First-principles data

Ta$_{3}$Ir$_{2}$NiZnAl$_{2}$ (space group #38) / HSE06 hybrid DFT / volume: 15 Å³ per atom
YCoP2 (space group I-4m2) / DFT-LDA / volume: 16 Å³ per atom
Sc2CoAg (space group P4/mmm) / HSE06 hybrid DFT / volume: 18 Å³ per atom
MgIn$_{2}$GeN$_{4}$ (space group #6) / DFT-LDA / volume: 14 Å³ per atom
CaNiCuSi$_{2}$ (space group #119) / MACE-MPA-0 (machine-learned potential) / volume: 16 Å³ per atom
NaZn2GaO4 (space group I-42m) / r²SCANh+SOC / volume: 12 Å³ per atom
Ba$_{4}$PBiO (space group #107) / SevenNet-l3i5+D3(BJ) (machine-learned potential) / volume: 35 Å³ per atom
Mg$_{2}$HfZr$_{7}$Zn$_{2}$ (space group #107) / DFT (PBEsol) / volume: 21 Å³ per atom
Ag$_{2}$GaBSSe$_{3}$ (space group #1) / DFT-LDA / volume: 20 Å³ per atom
Sr$_{2}$Au$_{3}$Ge (space group #166), (0001) in-plane biaxial strain of -1.5% / r²SCAN-L / volume: 23 Å³ per atom
CaCdHgF$_{6}$ (space group #44) / SevenNet-l3i5 (machine-learned potential) / volume: 14 Å³ per atom
VNb (space group #129) / MACE-MPA-0 (machine-learned potential) / volume: 16 Å³ per atom